DFT results

Crystal & Space group & Theory & Result \\
\hline
Y$_2$Ni$_3$CuAs$_4$ & P-4m2 & DFT (r2SCAN) & principal component of the electric field gradient at the yttrium site -0.63 ×10²¹ V/m²; η$_Q$(Y) 0.74; principal component of the electric field gradient at the copper site 0.27 ×10²¹ V/m²; η$_Q$(Cu) 0.00; Cu quadrupolar coupling magnitude 1.43 MHz; highest zero-field quadrupole resonance frequency of the Cu nuclei 0.714 MHz \\
Rb$_2$Sn$_2$SbP & P3m1 & r2SCAN+rVV10 shifted to the HSE06 gap & refractive index at 589 nm (E ⊥ c) 4.27; n$_c$(589 nm) 2.96 \\
Mg$_{14}$ZnAlO$_{16}$ & Pmmm & DFT (r2SCAN) & distance between the nearest aluminum and oxygen atoms 1.83 angstrom; distance between the nearest magnesium and oxygen atoms 1.99 angstrom; distance between the nearest zinc and oxygen atoms 2.10 angstrom \\
Hf$_4$NiZn$_3$ & P4/mmm & DFT (r2SCAN) & compression modulus 130 GPa \\